DFT results

We ran r²SCAN+rVV10 on monoclinic PtGaTaTe₅ [Cm, #8] and found that its volume is 28 A^3/atom.
When monoclinic CuPdCl₄ [P2₁/c, #14] is calculated with r²SCAN+rVV10, the volume is 21 A^3/atom.
We ran r²SCAN+U+rVV10 on monoclinic W₂MoO₇ [P2/c, #13] and found that its volume is 12 A^3/atom.
We ran r²SCAN on tetragonal Fe₄Ir [I4/mmm, #139] and found that its volume is 12 A^3/atom.